With DFT-r2SCAN, we obtain for ScAg2Zn (Fm-3m) an elastic constant C44 of 42.66 GPa and a Poisson's ratio (Hill average) of 0.393.
Calculations on C8H6Br2N2 (Pca2_1, No. 29) with r²SCAN+D3(BJ) yield an electron effective mass of 1.70 m_e.